Computed values

We ran HSE06 hybrid DFT on B2NP (R3m) (+4.5% biaxial strain in the (10-10) plane, other dimensions held) and found that its average distance from each atom to its closest neighbor is 1.706 angstrom, its shortest center-to-vertex distance in the B coordination polyhedron is 1.626 angstrom and its distance from B to its farthest first-shell neighbor is 2.059 angstrom.

We ran DFT-LDA on 2H-TaS2 (P63/mmc) (+3% uniaxial strain along [1-100]) and found that its DOS near EF (about ±0.2 eV) is 0.816 states/eV per atom.

When Co2GaGe (Fm-3m) (+3% biaxial strain in the (001) plane) is calculated with r2SCAN meta-GGA, the DOS near EF (about ±0.2 eV) is 0.332 states/eV per atom, the mean Fermi velocity ⟨vF⟩ is 5.983 10⁵ m/s, the spin polarization ratio near the Fermi energy is 16.25 %, the maximum local spin moment is 0.845 μB, the strain energy Es is 17.09 meV/atom and the mean in-plane stress (negative in compression) is 7.588 GPa.

When In4AlPAs4 (Imm2) (+3% uniaxial strain along [100]) is calculated with SOGGA11, the strain energy Es is 4.233 meV/atom and the uniaxial stress (tension positive) is 1.696 GPa.